Calculated properties

formula; system; functional; remark; electric quadrupole interaction constant eQV_zz/h of O-17 [MHz]; atomic spin population (Voronoi partitioning) [electrons]
sapphire (Al2O3); Pt(i) defect, charge -1, spin 1/2, about C1 symmetry, nucleus: O with 3 Al at 1.81 to 1.99 Å and 1 Pt at 2.15 Å, 2.15 Å from the atom with the most spin; r²SCAN on HSE06 geometries; this charge is never the stable one; 2.74; 0.150